We ran DFT (r2SCAN) on Co-site Ru at the commensurate B20 CoSi(001)/TiN(111) heterointerface, Ti-terminated on the TiN side (most favorable segregation site, 1 solute per 1.15 nm², supercell with 6:15 surface cells, rotation angle 0°, in-plane strains in TiN of 1.5% and -2.4%) (remark: an idealized interface, with no sites tried inside the TiN; r2SCAN probably overstates its magnetism; the host has moments that may be an artifact; the interface was relaxed in a higher electronic state) and found that its shortest Ru-Si distance from the solute is 2.40 Å, its shortest Ru-Co distance from the solute is 2.69 Å, its shortest Ru-Ti distance from the solute is 2.95 Å, its Bader charge of the Ru solute is -0.93 e, its Hirshfeld magnetic moment of the Ru solute is 0.07 μB and its Voronoi volume of the Ru solute is 13.1 Å³. When Ni-site Ru at the Σ11 symmetric tilt grain boundary with (113) boundary plane and [1-10] tilt axis in fluorite NiSi$_2$ (preferred segregation site, areal solute density 1/0.72 nm⁻²) is calculated with DFT (r2SCAN), the shortest Ru-Si distance from the solute is 2.42 Å, the Bader charge of the Ru solute is -1.17 e and the Voronoi volume of the Ru solute is 13.2 Å³.